DFT results

[r2SCAN meta-GGA] Cu₂GaLa₂ [Immm]: La 5d projected DOS at the Fermi level (states/eV per La atom) = 1.48, La 4f projected DOS at the Fermi level (states/eV per La atom) = 0.15, Cu 3d projected DOS at the Fermi level (states/eV per Cu atom) = 0.12, Ga 4s projected DOS at the Fermi level (states/eV per Ga atom) = 0.063, Ga 4p projected DOS at the Fermi level (states/eV per Ga atom) = 0.58
[r2SCAN meta-GGA] Ba₂H₄Pd [Pnma]: K/μ = 1.73, longitudinal speed of sound = 3.65 km s⁻¹, shear wave velocity = 2.08 km s⁻¹, v_m = 2.31 km s⁻¹, Debye temperature T_D = 268 K, theoretical minimum κ_L = 0.66 W/m·K
[r2SCAN meta-GGA] Cu2FeSnS4 [P-42m]: number of 5p electrons per tin atom in filled states = 1.9, number of 3p electrons per sulfur atom in filled states = 4.8, mean energy of the filled sulfur 3p states measured from the Fermi level = -4.44 eV
[r2SCAN meta-GGA] PdSb₂Sm [P4/nmm]: C11 = 116 GPa, C12 = 50.5 GPa, C13 = 54.6 GPa, C33 = 107 GPa, C44 = 33.4 GPa, C66 = 32.2 GPa
[r2SCAN meta-GGA] Au₃In₅Sr₂ [Cmc2₁]: Drude plasma energy ħΩ_p = 3.72 eV, r.m.s. Fermi speed = 5.80 ×10⁵ m/s, ρλ = 22.1 ×10⁻¹⁶ Ω m², minimum unscreened plasma frequency = 2.61 eV, maximum plasma energy ħω_p = 4.63 eV, ρ × λ (best axis) = 15.0 ×10⁻¹⁶ Ω m²
[r²SCAN shifted to the HSE06 gap] CaO₆Ru₂ [P-31m]: index of refraction at 589 nm for light polarized perpendicular to the c-axis = 3.20, refractive index n_c at 589 nm = 2.58
[r²SCAN+rVV10] C20H34N6NiO4 [P-1]: first-order pressure coefficient of the electronic gap = -140 meV/GPa, calculated hydrostatic deformation potential of the gap (dE_g/dlnV) = 2.01 eV, calculated volume deformation potential of the minimum direct band gap = 1.94 eV, bulk modulus of elasticity = 14.4 GPa
[HSE06 hybrid DFT] C₁₂H₁₄MnN₄O₁₄ [P-1]: calculated bandgap = 1.51 eV
[r2SCAN meta-GGA] Al₉Hf₂Ni₃ [C2/c]: Drude plasma energy ħΩ_p = 2.25 eV, r.m.s. Fermi speed = 2.90 ×10⁵ m/s, ρλ = 30.5 ×10⁻¹⁶ Ω m², minimum unscreened plasma frequency = 1.88 eV, maximum plasma energy ħω_p = 2.61 eV, ρ × λ (best axis) = 23.4 ×10⁻¹⁶ Ω m²
[HSE06 hybrid DFT] C7H3Cl2N [C2/m]: calculated bandgap = 4.12 eV
[r2SCAN meta-GGA] CuS₇SiTm₃ [P6₃]: m_e* = 0.84 m0
[r²SCAN+U] Zn3Cr4PaO12 [Im-3]: imaginary part of the interband dielectric function at 0.5 eV = 2.3, imaginary part of the interband dielectric function at 0.75 eV = 1.1, imaginary part of the interband dielectric function at 1 eV = 0.10, imaginary part of the interband dielectric function at 1.25 eV = 0.22, imaginary part of the interband dielectric function at 1.5 eV = 0.52, imaginary part of the interband dielectric function at 2 eV = 2.5
[r2SCAN meta-GGA] Fr2Pb3O6 [C2/m]: m*_DOS (electrons) = 4.0 m0, CB effective density of states at 300 K = 2e+20 cm⁻³, energy separation between the two lowest conduction bands = 1.34 eV, valence-band hole effective mass = 6.0 m0, hole density-of-states effective mass = 12 m0, effective DOS N_v (T = 300 K) = 1.1e+21 cm⁻³
[r2SCAN meta-GGA] Al₂GaGe₂PtSc₃ [Amm2]: density of states at the Fermi level = 0.46 per eV per atom
[r2SCAN meta-GGA] CaMgB12 [P4/mmm]: E above hull = 64 meV/atom, E_coh = 5.83 eV atom⁻¹, volumetric mass density = 2.31 g/cm3
[r²SCAN+rVV10] Ce₃Rb₃Se₈Tl [R-3m]: first-neighbor distance r(Ce–Se) = 2.91 Å, first-neighbor distance r(Tl–Se) = 2.95 Å, first-neighbor distance r(Rb–Se) = 3.43 Å
[r2SCAN meta-GGA] In₆Ni₄Y [I-42m]: imaginary part of the interband dielectric function at 0.5 eV = 22, imaginary part of the interband dielectric function at 0.75 eV = 27, imaginary part of the interband dielectric function at 1 eV = 43, imaginary part of the interband dielectric function at 1.25 eV = 30, imaginary part of the interband dielectric function at 1.5 eV = 21, imaginary part of the interband dielectric function at 2 eV = 28
[r2SCAN meta-GGA] O₂S₂Sc₃ [C2/m]: Drude plasma energy ħΩ_p = 2.50 eV, r.m.s. Fermi speed = 3.11 ×10⁵ m/s, ρλ = 26.5 ×10⁻¹⁶ Ω m², minimum unscreened plasma frequency = 1.48 eV, maximum plasma energy ħω_p = 3.34 eV, ρ × λ (best axis) = 16.5 ×10⁻¹⁶ Ω m²
[r2SCAN meta-GGA] CrS₈Ta₄ [P6₃/mmc]: C11 = 229 GPa, C12 = 60.1 GPa, C13 = 28.7 GPa, C33 = 125 GPa, C44 = 57.4 GPa
[r²SCAN+U] EuZn2As2 [P-3m1]: mean Eu spin magnetic moment including the spin polarization it induces = 6.99 μB
[r2SCAN meta-GGA] Co₄ScZn [F-43m]: Drude plasma energy ħΩ_p = 4.53 eV, r.m.s. Fermi speed = 3.20 ×10⁵ m/s, ρλ = 8.96 ×10⁻¹⁶ Ω m², transport spin polarisation = 25 %
[r2SCAN meta-GGA] Y3RhPt2Zn3 [P-62m] (remark: metallic, and in good metals electrons carry most of the heat): K/μ = 3.30, longitudinal speed of sound = 4.10 km s⁻¹, shear wave velocity = 1.91 km s⁻¹, v_m = 2.15 km s⁻¹, Debye temperature T_D = 238 K, theoretical minimum κ_L = 0.61 W/m·K
[r2SCAN meta-GGA] Mg₃Y₄ [I4/mmm]: ρλ product along the least favorable axis = 44.4 ×10⁻¹⁶ Ω m², transport spin polarisation = -9 %
[r2SCAN meta-GGA] Ru₅Ta₂V [Pbam]: CIELAB lightness = 81, redness (a*) = -1, color parameter b* = -1, chroma in the CIE L*a*b* colour space = 1